rSCAN run on WC-type NbN, +2% biaxial strain in the (0001) plane finished: density of states N(E) averaged over approximately E_F ± 0.2 eV = 0.095 states/eV per atom
DFT (LDA) run on FeB-type MnB (Pnma, No. 62) finished: density of states N(E) averaged over approximately E_F ± 0.2 eV = 0.778 states/eV per atom, near-E_F spin polarization = 29.31 %, maximum atom-resolved spin moment = 1.595 μ_B
DFT (LDA) run on FeB-type TiSi finished: density of states N(E) averaged over approximately E_F ± 0.2 eV = 0.288 states/eV per atom
DFT-PBE run on BaCaFeNbO6 (F-43m, No. 216) finished: density of states N(E) averaged over approximately E_F ± 0.2 eV = 0.123 states/eV per atom, near-E_F spin polarization = 5.09 %
DFT-PBEsol run on Ir2PtNiSi4 (Pm, No. 6), -1% biaxial strain in the (001) plane finished: density of states N(E) averaged over approximately E_F ± 0.2 eV = 0.196 states/eV per atom, strain energy per atom = 3.315 meV atom⁻¹, ⟨σ_∥⟩ (tension positive) = -3.796 GPa
DFT-PBEsol run on Pb4As (I4/mmm) finished: density of states N(E) averaged over approximately E_F ± 0.2 eV = 0.499 states/eV per atom
DFT-PBE run on W2N (P-31m, No. 162), +2% biaxial strain in the (0001) plane, other dimensions held (remark: doubtful) finished: density of states N(E) averaged over approximately E_F ± 0.2 eV = 0.499 states/eV per atom
MS2 run on LaFeO3 (R-3c, No. 167), no spin finished: density of states N(E) averaged over approximately E_F ± 0.2 eV = 1.116 states/eV per atom
DFT (LDA) run on PtNi3GeSi3 (Pm, No. 6), -3% uniaxial strain along [100] finished: density of states N(E) averaged over approximately E_F ± 0.2 eV = 0.319 states/eV per atom, longitudinal stress in uniaxial tension (+) or compression (−) = -5.636 GPa
DFT-r2SCAN run on SiGe (P63/mmc) (remark: doubtful) finished: density of states N(E) averaged over approximately E_F ± 0.2 eV = 0.322 states/eV per atom
DFT-PBEsol run on ordered CrS0.5Se0.5 (P3m1, No. 156), on the lattice of Mn2SSe finished: density of states N(E) averaged over approximately E_F ± 0.2 eV = 0.666 states/eV per atom, mean magnitude of the group velocity on the Fermi surface = 2.900 10⁵ m/s, near-E_F spin polarization = 99.99 %, maximum atom-resolved spin moment = 3.660 μ_B
DFT-PBEsol run on Hf3ZrCN3 (R3m), -1% uniaxial strain along [0001] finished: density of states N(E) averaged over approximately E_F ± 0.2 eV = 0.290 states/eV per atom